Within DFT (r2SCAN), a neutral N vacancy in Co3N (P6322) (N-rich) is found to have a unrelaxed formation energy of 0.17 eV and a change of net moment of 3.6 μB.
Within DFT (r2SCAN), a neutral La vacancy in La3CuO6 (P2/m) (site 2n at 0.39 0.5 0.72, La-rich) is found to have a unrelaxed formation energy of 13.90 eV and a change of net moment of 1 μB.
Within DFT (r2SCAN), a neutral Cu vacancy in Cu6SnWS8 (F-43m) (Cu-rich) is found to have a unrelaxed formation energy of 1.04 eV.
A neutral Bi vacancy defect in ScBi3S6 (R-3) (Bi-rich limit) was studied in r²SCAN+rVV10, where its unrelaxed formation energy equals 5.10 eV and its change of net moment equals 0.8 μB.
A neutral O vacancy in Ga4SnO8 (C2/m) (site 4i at 0.1 0 0.68, O-rich) was studied in DFT (r2SCAN), where its unrelaxed formation energy equals 5.11 eV and its change of net moment equals 0.0 μB.
A neutral Al vacancy defect in Al12W (Im-3) (Al-rich limit) was studied in DFT (r2SCAN), where its unrelaxed formation energy equals 1.94 eV and its change of net moment equals 0.0 μB.
A neutral S vacancy defect in CoCu2Sr2O2S2 (I4/mmm) (S-rich limit) was studied in DFT (r2SCAN), where its unrelaxed formation energy equals 3.59 eV and its change of net moment equals 0.0 μB.
A neutral O vacancy defect in Ir2La2O7 (Fd-3m) (Wyckoff site 48f, x = 0.42, y = 0.12, z = 0.12, O-rich chemical potential) was studied in DFT (r2SCAN), where its unrelaxed formation energy equals 4.40 eV and its change of net moment equals 3 μB.